Computed values

La1 O6 Ru1 Sb1 (space group No. 149), Fe_Ru defect, 1 in every 6 substituted by PBEsol => M_tot per cell 16 μB, largest atomic spin magnetic moment 3.905 μB
galena (lead monosulfide) (space group No. 225), Ni_Pb defect, 1 in every 16 substituted by r2SCAN+rVV10 => M_tot per cell 2 μB, largest atomic spin magnetic moment 1.398 μB
Al1 B1 N2 (space group No. 156), neutral V_N defect (next to 1 B), periodic cell with 36 atoms by LAK => M_tot per cell 1 μB, largest atomic spin magnetic moment 0.308 μB
Cr1 In2 O8 Sb1 (space group No. 65), S_O defect (next to 1 Cr), 1 in every 16 substituted by HSE12 => M_tot per cell 2 μB, largest atomic spin magnetic moment 2.021 μB
stannite-type CZGeS, vanadium atom occupying a copper lattice site, 1 in every 10 substituted by r2SCAN+rVV10 (remark: doubtful: the moment doesn't fit the electron count, so bands are partly filled on this k-mesh) => M_tot per cell 3.63 μB, largest atomic spin magnetic moment 2.401 μB
inverse perovskite Ba3SiO, neutral Cu_i defect, periodic cell with 40 atoms by vdW-DF-C09 (remark: doubtful) => M_tot per cell 0.000 μB, largest atomic spin magnetic moment 0.000 μB
Mg3 Mo1 O6 (space group No. 146), Li_Mg defect (site 1 of 3), 1 in every 21 substituted by PBEsol => M_tot per cell 1 μB, largest atomic spin magnetic moment 0.155 μB
MgCd2S2Se (space group Imm2), Sb substituting for Se, 1 in 5 by r2SCAN+D3(BJ)-ATM => M_tot per cell 1 μB, largest atomic spin magnetic moment 0.313 μB
Br4 I2 K2 Te1 (space group No. 87), neutral V_K defect, periodic cell with 36 atoms by HLE16 (remark: doubtful: the moment doesn't fit the electron count, so bands are partly filled on this k-mesh) => M_tot per cell 0.752 μB, largest atomic spin magnetic moment 0.038 μB
I6 K2 Sc1 Tl1 (space group No. 146), Te_I defect (site 2 of 2), 1 in every 24 substituted by LDA => M_tot per cell 1 μB, largest atomic spin magnetic moment 0.794 μB
CaInAlS4 (space group Cmcm), neutral Ca-on-In antisite, 28-atom cell by PBEsol (remark: doubtful) => M_tot per cell 0.325 μB, largest atomic spin magnetic moment 0.098 μB
H4 Mg1 Na2 O8 S2 (space group No. 2), As_O defect (site 4 of 4), 1 in every 16 substituted by r2SCAN+D3(BJ) => M_tot per cell 1 μB, largest atomic spin magnetic moment 0.347 μB
Bi2 Sb4 Se4 Te5 (space group No. 1), neutral Se_Sb defect (site 2 of 4), periodic cell with 30 atoms by rVV10 (remark: doubtful) => M_tot per cell 0.348 μB, largest atomic spin magnetic moment 0.067 μB
B1 strontium monoxide, As_O defect, 1 in every 16 substituted by optPBE-vdW (remark: doubtful) => M_tot per cell 0.999 μB
I6 In1 Y1, neutral V_I defect in a sheet, periodic cell with 32 atoms by r2SCAN+D3(BJ) => M_tot per cell 1 μB, largest atomic spin magnetic moment 0.321 μB
Ni5 Si1 (space group No. 59), neutral B_i defect, periodic cell with 24 atoms by r2SCAN (remark: doubtful) => M_tot per cell 2.753 μB